{"compound": "O hopping along O-Si⁴⁺-O in amorphous SiO2, model E (around 38: Si-O-Si 123° and 116°) with charge -1", "method": "PET-MAD (a learned potential)", "E_f (relative to the atom in c-Si and the same-charge host) [eV]": 3.97, "reaction energy of the hop [eV]": 0.542}
{"compound": "As migrating along the Si⁰–Si³⁺–O path at the Si(111)/SiO₂ interface under -7.0% strain (charge state -3, model A, entry 13: Si–Si = 2.34 Å, Si–O–Si = 133°)", "method": "r2SCAN (CP2K, on a learned potential's structure, spin orbit: False)", "E_f (relative to the atom in c-Si and the same-charge host) [eV]": 1.42, "reaction energy of the hop [eV]": 4.84}
{"compound": "O hopping along C(for Si²⁺)-Si³⁺-O at a Si(001)/SiO2 interface, model B (entry 16: Si-Si 2.32 Å, Si-O-Si 138°) at -4.0% strain with charge +1", "method": "PET-MAD (a learned potential)", "E_f (relative to the atom in c-Si and the same-charge host) [eV]": -0.923, "reaction energy of the hop [eV]": 6.08}
{"compound": "Ga jump along Si⁰–Si³⁺–O at Si(001)/SiO₂ with interface roughness (entry 2, d_Si–Si = 2.27 Å, θ_Si–O–Si = 124°, q = +1)", "method": "HSE06", "E_f (relative to the atom in c-Si and the same-charge host) [eV]": -1.20, "reaction energy of the hop [eV]": 3.79, "migration barrier height ΔE_m [eV]": 5.13}
{"compound": "B hopping along Si²⁺-O-Si⁴⁺ at a Si(001)/SiO2 interface, model A (across 27: Si-O-Si 161°) at -2.0% strain with charge +1", "method": "r2SCAN (CP2K, on a learned potential's structure)", "E_f (relative to the atom in c-Si and the same-charge host) [eV]": 2.57, "migration barrier height ΔE_m [eV]": 0.923}
{"compound": "Ca hopping along Si⁴⁺-S(for O)-Si⁴⁺ in amorphous SiO2, model A (across 22: Si-O-Si 136°) with charge +2", "method": "PET-MAD (a learned potential)", "E_f (relative to the atom in c-Si and the same-charge host) [eV]": -4.13, "reaction energy of the hop [eV]": 0.108}
{"compound": "elementary fluorine diffusion step along Ge–O–Si³⁺ at the interface between Si(110) and SiO₂ (model D, total charge -1, germanium occupying a Si³⁺ position, crossing bridge 13 with a Si–O–Si bond angle of 137 degrees)", "method": "HSE06 (CP2K, on relaxed structures)", "E_f (relative to the atom in c-Si and the same-charge host) [eV]": -2.17, "migration barrier height ΔE_m [eV]": 1.85}
{"compound": "P hopping along Si³⁺-O-Si⁴⁺ at a rough Si(001)/SiO2 interface (across 28: Si-O-Si 163°) with charge +1", "method": "PET-MAD (a learned potential)", "E_f (relative to the atom in c-Si and the same-charge host) [eV]": 4.13, "reaction energy of the hop [eV]": 0.393}
{"compound": "F migration in charge state -1 along Si³⁺-O-Si⁴⁺ at the Si(111)/SiO₂ interface under -2.4% strain (model A, across site 22, Si-O-Si angle 141°)", "method": "HSE06 (VASP, on relaxed structures)", "E_f (relative to the atom in c-Si and the same-charge host) [eV]": -3.04, "reaction energy of the hop [eV]": 0.795}
{"compound": "O hopping along C(for Si²⁺)-Ge(for Si³⁺)-O at a Si(001)/SiO2 interface, model B (entry 16: Si-Si 2.32 Å, Si-O-Si 138°) at -4.0% strain with charge +1", "method": "HSE06 (VASP, on a learned potential's structure)", "E_f (relative to the atom in c-Si and the same-charge host) [eV]": -0.102, "reaction energy of the hop [eV]": 5.05}
{"compound": "O hopping along Si⁰-Si²⁺-NH(for O) at a Si(001)/SiO2 interface, model B (entry 33: Si-Si 2.37 Å, Si-O-Si 143°) at +1.0% strain with charge +1", "method": "PET-MAD (a learned potential)", "E_f (relative to the atom in c-Si and the same-charge host) [eV]": -1.26, "reaction energy of the hop [eV]": 4.04}
{"compound": "B hopping along Si³⁺-O-C(for Si³⁺) at a Si(110)/SiO2 interface, model E (across 21: Si-O-Si 139°) with charge +1", "method": "HSE06", "E_f (relative to the atom in c-Si and the same-charge host) [eV]": 0.534, "reaction energy of the hop [eV]": -2.07}